DFT results

formula  case  theory  remark  segregation energy relative to a substitutional site in bulk RhAl (negative = favorable segregation) [eV]
Zn substituting for Al at the Σ3 (111)[1-10] symmetric tilt grain boundary in CsCl-type RhAl  substituting on the most open Al site, one solute atom per 0.61 nm²  r2SCAN  not checked against measurements  -0.12